Computed values

compound; space group; system; method; remark; enthalpy relative to the Pmmm phase [meV per atom]
RbPbI2Br; P4/mmm; at 1.5 GPa; r2SCAN; doubtful; 15.64